| formula | symmetry | functional | theoretical VBM–CBM gap [eV] |
|---|---|---|---|
| AsMgNa | P4/nmm | DFT-PBEsol | 1.00 |